Cs₂Na₂NiPdSe₄ (space group Pmm2) | r2SCAN | formation energy -0.87 eV/atom
Nb₁₀Pb₇ (space group P3̄1m) | PET-MAD-S 1.6 (machine-learned potential) | formation energy 0.22 eV/atom
InSn3 (space group I-42d) | SevenNet-0 (machine-learned potential) | formation energy 0.01 eV/atom
V4CrNi3 (space group P4/mmm) | r2SCAN (remark: doubtful: it includes the strain energy of another functional's geometry) | formation energy 0.01 eV/atom
PdCdIn4 (space group P4/mmm) | PBEsol | formation energy -0.18 eV/atom
CsGeI₂Br (space group Pmmm) | r2SCAN | formation energy -1.10 eV/atom
Ti₃Ag₃Au (space group Cmcm), Cmcm order with 44% unlike pairs | r2SCAN (remark: doubtful: it includes the strain energy of another functional's geometry) | formation energy -0.14 eV/atom
Pb3CdBi (space group P21/m) | HSE06 | formation energy 0.04 eV/atom
Ta₂WTe₃S₃ (space group Cm) | r2SCAN+D3(BJ) | formation energy -0.69 eV/atom
LiNbPt₂ (space group P4/mmm) | TM | formation energy -0.57 eV/atom
Sr₂AuPd₃Ga₄ (space group P4̄m2) | SCAN (remark: doubtful: it includes the strain energy of another functional's geometry) | formation energy -0.77 eV/atom
Sc₃WN₄ (space group P2/c) | r2SCAN | formation energy -1.76 eV/atom
Ba2Ru3O8 (space group C2/m) | LDA (remark: doubtful: it includes the strain energy of another functional's geometry) | formation energy -1.99 eV/atom
Zr₄GaB (space group P4/mcc) | rSCAN (remark: doubtful: it includes the strain energy of another functional's geometry) | formation energy -0.43 eV/atom
HfTa₃Cr₄ (space group P4/mmm) | PBEsol | formation energy 0.05 eV/atom
Ni7Ge (space group P-6m2) | HSE06 (remark: doubtful) | formation energy -0.18 eV/atom
Sn₆Si₃C (space group R3m) | r2SCAN | formation energy 0.41 eV/atom
ScHgIn₂ (space group P4/mmm) | r2SCAN | formation energy -0.38 eV/atom
AuAgCu₂In₂ (space group P3m1) | OFR2 (remark: doubtful: it includes the strain energy of another functional's geometry) | formation energy 0.01 eV/atom
In₂Al₂PSb₃ (space group R3m) | r2SCAN | formation energy -0.25 eV/atom
C₆H₄F₄Cl₂N₂ (space group P1̄) | r2SCAN+D3(BJ) | formation energy -0.57 eV/atom
V2Co3 (space group Cmcm) | PBEsol | formation energy -0.15 eV/atom
PbHg₂S₂Se (space group Cmc2₁) | LDA (remark: doubtful: it includes the strain energy of another functional's geometry) | formation energy -0.32 eV/atom
Cd₂Al₃GaTe₈ (space group C2) | LDA (remark: doubtful: it includes the strain energy of another functional's geometry) | formation energy -0.36 eV/atom
Fe₂Rh₅Pt (space group I4/mmm) | TPSS (remark: doubtful: it includes the strain energy of another functional's geometry) | formation energy -0.08 eV/atom
HgMgS₂ (space group R3m) | PET-OMAD-S (machine-learned potential) | formation energy -0.80 eV/atom
LaInZnTeSe₂ (space group Pm) | r2SCAN | formation energy -1.16 eV/atom
Sc₄NiPt₂Co (space group R3̄m) | PET-OMat-S (machine-learned potential) | formation energy -0.83 eV/atom
YTe (space group P6̄m2) | HSE06 | formation energy -1.50 eV/atom
K₂SBr₃F₃ (space group Fmm2) | SCAN | formation energy -1.59 eV/atom
AcAuTeO₆ (space group P312) | SevenNet-l3i5 (machine-learned potential) | formation energy -1.41 eV/atom
IrSbTe (space group P2₁/c) | revTPSS | formation energy -0.38 eV/atom